Calculated properties

a-SiO2 with 4.1 F/nm², (dimethylamino)trimethylsilane adsorbed, cell footprint 1.45 nm², gas pressure set to 10 Pa by transition-state theory on HSE06-D3(BJ)//r2SCAN+rVV10 (remark: not checked against measurements; one patch of a glass that a learned potential made; the slab has a lower form) -> log10(equilibrium coverage) of the molecularly adsorbed species at 250 °C, as a fraction of sites and with reactions neglected -7.4
bare Ru(0001), (2,4-dimethylpentadienyl)(ethylcyclopentadienyl)ruthenium adsorbed on a full inhibitor layer of butylphosphonic acid (bound by BuPO3H2 → PC4H10O3* + ½ H2; 5.7 per nm²), less one molecule per cell,, 1.57 nm² cell, gas at 10 Pa by transition-state theory on rev-vdW-DF2//r2SCAN+rVV10 (remark: not checked against measurements; the reference layer relaxed to a lower form; with estimated vibrations) -> log10(equilibrium coverage) of the molecularly adsorbed species at 250 °C, as a fraction of sites and with reactions neglected -11.0
clean W(110), MoF6 adsorbed on a full inhibitor layer of butanethiol (bound by BuSH → C4H9* + S* + ½ H2; 2.7 per nm²), cell footprint 1.48 nm², gas pressure set to 10 Pa by transition-state theory on rev-vdW-DF2//r2SCAN+rVV10 (remark: not checked against measurements; the inhibitors move aside, over an unknown barrier; with estimated vibrations) -> log10(equilibrium coverage) of the molecularly adsorbed species at 400 °C, as a fraction of sites and with reactions neglected -1.1
a-Si3N4 slab terminated by NH2 (4.3 nm⁻²) and NH (4.3 nm⁻²), H2O adsorbed on a full inhibitor layer of HCOOH (bound by HCOOH + NH2* → CHO2* + NH3; 4.3 per nm²), cell footprint 1.16 nm², gas pressure set to 10 Pa by transition-state theory on ωB97M-V//r2SCAN+rVV10 (remark: r2SCAN+rVV10 missed its lab check on layers' densities and losses; one patch of a glass that a learned potential made; the slab has a lower form) -> log10(equilibrium coverage) of the molecularly adsorbed species at 250 °C, as a fraction of sites and with reactions neglected -6.7
a-Al2O3 (7.2 OH/nm²), MoO2Cl2 adsorbed on a full inhibitor layer of aniline (bound by aniline + OH* → C6H6N* + H2O; 4.5 per nm²), cell footprint 1.11 nm², gas pressure set to 10 Pa by transition-state theory on rev-vdW-DF2//r2SCAN+rVV10 (remark: not checked against measurements; one patch of a glass that a learned potential made; the slab has a lower form; with estimated vibrations) -> log10(equilibrium coverage) of the molecularly adsorbed species at 400 °C, as a fraction of sites and with reactions neglected -11.4
amorphous HfO2 with 6.7 OH per nm², H2 adsorbed on a full inhibitor layer of butanethiol (bound by BuSH + OH* → C4H9S* + H2O; 3.3 per nm²), 1.19 nm² cell, gas at 10 Pa by transition-state theory on ωB97M-V//r2SCAN+rVV10 (remark: r2SCAN+rVV10 missed its lab check on layers' densities and losses; one patch of a glass that a learned potential made) -> log10(equilibrium coverage) of the molecularly adsorbed species at 250 °C, as a fraction of sites and with reactions neglected -7.9